DFT results

When monoclinic Sc$_{4}$Te$_{5}$Se (C2/m) is calculated with r2SCAN+rVV10, the mean Bader basin volume (Sc) is 11.7 Å³, the mean Bader basin volume (Te) is 41.2 Å³ and the mean Bader basin volume (Se) is 31.8 Å³.
When rhombohedral Cs$_{2}$YMg$_{3}$F$_{12}$ (R$\bar{3}$m) is calculated with DFT-r2SCAN, the mean Bader basin volume (Cs) is 39.4 Å³, the mean Bader basin volume (Y) is 12.2 Å³, the mean Bader basin volume (Mg) is 4.3 Å³ and the mean Bader basin volume (F) is 16.2 Å³.
When monoclinic Sr$_{3}$Ni$_{2}$Ge$_{4}$ (C2/m) is calculated with DFT-r2SCAN, the mean Bader basin volume (Sr) is 19.7 Å³, the mean Bader basin volume (Ni) is 20.8 Å³ and the mean Bader basin volume (Ge) is 27.0 Å³.
We ran DFT-r2SCAN on NaYCu2P2 (P-3m1) and found that its mean Bader basin volume (Na) is 9.2 Å³, its mean Bader basin volume (Y) is 14.3 Å³, its mean Bader basin volume (Cu) is 16.4 Å³ and its mean Bader basin volume (P) is 25.7 Å³.
When tetragonal Y$_{2}$NiAl$_{7}$ (I4$_{1}$md) is calculated with DFT-r2SCAN, the mean Bader basin volume (Y) is 16.8 Å³, the mean Bader basin volume (Ni) is 28.5 Å³ and the mean Bader basin volume (Al) is 17.3 Å³.
We ran r2SCAN+rVV10 on monoclinic UK$_{2}$S$_{3}$ (No. 12) and found that its mean Bader basin volume (K) is 21.0 Å³, its mean Bader basin volume (U) is 20.1 Å³ and its mean Bader basin volume (S) is 33.9 Å³.
We ran DFT-r2SCAN on V4AuSnC2 (P-6m2) and found that its mean Bader basin volume (V) is 9.4 Å³, its mean Bader basin volume (Au) is 21.5 Å³, its mean Bader basin volume (Sn) is 22.0 Å³ and its mean Bader basin volume (C) is 11.1 Å³.
We ran DFT-r2SCAN on monoclinic Ca$_{4}$MgRu (C2/c) and found that its mean Bader basin volume (Ca) is 20.2 Å³, its mean Bader basin volume (Mg) is 64.5 Å³ and its mean Bader basin volume (Ru) is 42.6 Å³.
When hexagonal Dy$_{3}$CoGaS$_{7}$ (P6$_{3}$) is calculated with DFT-r2SCAN, the mean Bader basin volume (Dy) is 15.6 Å³, the mean Bader basin volume (Co) is 10.5 Å³, the mean Bader basin volume (Ga) is 11.4 Å³ and the mean Bader basin volume (S) is 25.0 Å³.
We ran DFT-r2SCAN on MgNbPd2 (P4/mmm) and found that its mean Bader basin volume (Mg) is 5.5 Å³, its mean Bader basin volume (Nb) is 14.5 Å³ and its mean Bader basin volume (Pd) is 21.6 Å³.
When Cr2MnRuN (Amm2) is calculated with DFT-r2SCAN, the mean Bader basin volume (Cr) is 10.1 Å³, the mean Bader basin volume (Mn) is 10.2 Å³, the mean Bader basin volume (Ru) is 19.6 Å³ and the mean Bader basin volume (N) is 8.9 Å³.
When tetragonal ScVGe (P4/nmm) is calculated with DFT-r2SCAN, the mean Bader basin volume (Sc) is 11.9 Å³, the mean Bader basin volume (V) is 13.1 Å³ and the mean Bader basin volume (Ge) is 26.1 Å³.
When tetragonal YHfGa$_{6}$ (P4/mmm) is calculated with DFT-r2SCAN, the mean Bader basin volume (Y) is 14.8 Å³, the mean Bader basin volume (Hf) is 15.3 Å³ and the mean Bader basin volume (Ga) is 18.9 Å³.
We ran r2SCAN+rVV10 on monoclinic La$_{3}$SbAsN (P2$_{1}$/m) and found that its mean Bader basin volume (La) is 25.6 Å³, its mean Bader basin volume (Sb) is 52.8 Å³, its mean Bader basin volume (As) is 38.7 Å³ and its mean Bader basin volume (N) is 17.1 Å³.
We ran DFT-r2SCAN on Rb3Tl2O4 (C2/c) and found that its mean Bader basin volume (Rb) is 26.8 Å³, its mean Bader basin volume (Tl) is 23.9 Å³ and its mean Bader basin volume (O) is 18.4 Å³.
We ran DFT-r2SCAN on tetragonal Pd$_{2}$InO$_{4}$ (I4$_{1}$/a) and found that its mean Bader basin volume (Pd) is 13.1 Å³, its mean Bader basin volume (In) is 11.4 Å³ and its mean Bader basin volume (O) is 10.4 Å³.
We ran DFT-r2SCAN on rhombohedral rubidium zirconium phosphate (R$\bar{3}$c) and found that its mean Bader basin volume (Rb) is 27.0 Å³, its mean Bader basin volume (Zr) is 10.0 Å³, its mean Bader basin volume (P) is 2.8 Å³ and its mean Bader basin volume (O) is 17.1 Å³.
We ran r2SCAN+U on orthorhombic Rb$_{3}$CoO$_{4}$ (Imm2) and found that its mean Bader basin volume (Rb) is 26.7 Å³, its mean Bader basin volume (Co) is 8.3 Å³ and its mean Bader basin volume (O) is 18.1 Å³.
When trigonal CsCdRhBr$_{6}$ (P312) is calculated with r2SCAN+rVV10, the mean Bader basin volume (Cs) is 39.4 Å³, the mean Bader basin volume (Cd) is 17.1 Å³, the mean Bader basin volume (Rh) is 14.6 Å³ and the mean Bader basin volume (Br) is 35.9 Å³.
When tetragonal La$_{4}$GeS$_{3}$ (I4/mmm) is calculated with r2SCAN+rVV10, the mean Bader basin volume (La) is 22.9 Å³, the mean Bader basin volume (Ge) is 34.4 Å³ and the mean Bader basin volume (S) is 29.0 Å³.
When C16H19NO3S (P21) is calculated with r2SCAN+rVV10, the mean Bader basin volume (C) is 9.6 Å³, the mean Bader basin volume (H) is 6.5 Å³, the mean Bader basin volume (O) is 18.3 Å³, the mean Bader basin volume (N) is 10.7 Å³ and the mean Bader basin volume (S) is 5.4 Å³.
We ran r2SCAN+rVV10 on monoclinic Cs$_{6}$Au$_{3}$BrCl$_{2}$ (C2/m) and found that its mean Bader basin volume (Cs) is 40.1 Å³, its mean Bader basin volume (Au) is 50.7 Å³, its mean Bader basin volume (Br) is 47.0 Å³ and its mean Bader basin volume (Cl) is 40.2 Å³.
We ran DFT-r2SCAN on rhombohedral K$_{2}$Cu$_{3}$MgF$_{12}$ (R$\bar{3}$m) and found that its mean Bader basin volume (K) is 23.7 Å³, its mean Bader basin volume (Cu) is 7.3 Å³, its mean Bader basin volume (Mg) is 4.4 Å³ and its mean Bader basin volume (F) is 14.9 Å³.
We ran r2SCAN+U on monoclinic VSbO$_{2}$Cl (P2$_{1}$/m) and found that its mean Bader basin volume (V) is 10.5 Å³, its mean Bader basin volume (Sb) is 18.2 Å³, its mean Bader basin volume (O) is 12.9 Å³ and its mean Bader basin volume (Cl) is 25.1 Å³.
When orthorhombic Ba$_{2}$MgSb$_{2}$ (Ibam) is calculated with r2SCAN+rVV10, the mean Bader basin volume (Ba) is 31.6 Å³, the mean Bader basin volume (Mg) is 7.5 Å³ and the mean Bader basin volume (Sb) is 58.3 Å³.
When orthorhombic Ba$_{2}$Pt$_{3}$Ga$_{5}$ (Ibam) is calculated with DFT-r2SCAN, the mean Bader basin volume (Ba) is 24.1 Å³, the mean Bader basin volume (Pt) is 25.8 Å³ and the mean Bader basin volume (Ga) is 17.0 Å³.
We ran DFT-r2SCAN on tetragonal CaPt$_{2}$Ga$_{2}$ (I4/mmm) and found that its mean Bader basin volume (Ca) is 13.7 Å³, its mean Bader basin volume (Pt) is 22.8 Å³ and its mean Bader basin volume (Ga) is 16.3 Å³.
We ran DFT-r2SCAN on VMo2Cr (F-43m) and found that its mean Bader basin volume (V) is 10.9 Å³, its mean Bader basin volume (Mo) is 16.8 Å³ and its mean Bader basin volume (Cr) is 12.5 Å³.
We ran r2SCAN+U on triclinic Sr$_{3}$Fe$_{2}$AmO$_{8}$ (P1) and found that its mean Bader basin volume (Sr) is 16.4 Å³, its mean Bader basin volume (Fe) is 7.6 Å³, its mean Bader basin volume (Am) is 16.6 Å³ and its mean Bader basin volume (O) is 13.9 Å³.
We ran DFT-r2SCAN on orthorhombic LaCo$_{2}$BC (Cmcm) and found that its mean Bader basin volume (La) is 17.6 Å³, its mean Bader basin volume (Co) is 11.9 Å³, its mean Bader basin volume (B) is 11.8 Å³ and its mean Bader basin volume (C) is 11.0 Å³.
We ran DFT-r2SCAN on rhombohedral Na$_{4}$Sn$_{2}$Si$_{3}$O$_{12}$ (R$\bar{3}$c) and found that its mean Bader basin volume (Na) is 8.8 Å³, its mean Bader basin volume (Sn) is 9.6 Å³, its mean Bader basin volume (Si) is 2.8 Å³ and its mean Bader basin volume (O) is 16.4 Å³.
When orthorhombic La$_{2}$Pd$_{9}$Al (Cmmm) is calculated with DFT-r2SCAN, the mean Bader basin volume (La) is 20.9 Å³, the mean Bader basin volume (Pd) is 18.9 Å³ and the mean Bader basin volume (Al) is 8.4 Å³.